{"compound": "Al(100) slab, initially bare, with N surface coverage of 6.3 atoms per square nanometre", "system": "reaction 1/2 N2(g) → N(surface), 1.27 nm² surface cell", "method": "RPBE//r2SCAN+rVV10", "remark": "r2SCAN+rVV10 missed its lab check; a rebuilt layer, which a real surface needn't reach", "average ΔE of reaction over the coverage range from zero to the present coverage [eV]": -1.33, "average reaction energy from 3.1 per nm² to this coverage [eV]": -1.59}
{"compound": "clean Ru(0001)", "system": "band of the antisymmetric C-H stretch of CH2 bonded to N and Ru (one mode per cell) at the reacting site after the step NMe2* → MeN=CH2* + H* (earlier: NMe2 is adsorbed alone), cell area 1.0 nm²", "method": "rev-vdW-DF2", "remark": "the product may have lower forms", "mean bond distance of the stretching bonds [Å]": 1.109}